{"formula": "SeTe2", "sg": "P1", "xc": "HSE06+D3", "density [g/cm^3]": 5.695, "avg. NN distance r_NN [Å]": 2.617, "a [Å]": 4.516, "length of lattice vector b [Å]": 7.100, "unit-cell parameter c [Å]": 7.113, "⟨d_NN⟩ (Te site, 2-fold coordination) [Å]": 2.683}
{"formula": "PbSnGe2Si8", "sg": "P1", "xc": "HSE06 hybrid DFT", "density [g/cm^3]": 4.212, "avg. NN distance r_NN [Å]": 2.399, "a [Å]": 6.937, "length of lattice vector b [Å]": 6.949, "unit-cell parameter c [Å]": 6.966, "average bond length from Sn to its 4 closest atoms [Å]": 2.591}
{"formula": "ZnPd2Ni", "sg": "Fm-3m", "xc": "r2SCAN meta-GGA", "density [g/cm^3]": 10.45, "avg. NN distance r_NN [Å]": 2.590, "a [Å]": 5.982, "⟨d_NN⟩ (Pd site, 8-fold coordination) [Å]": 2.590}
{"formula": "RhNi2Co3", "sg": "P4/mmm", "xc": "r2SCAN meta-GGA", "density [g/cm^3]": 9.636, "avg. NN distance r_NN [Å]": 2.490, "a [Å]": 2.531, "unit-cell parameter c [Å]": 10.68, "⟨d_NN⟩ (Rh site, 12-fold coordination) [Å]": 2.579}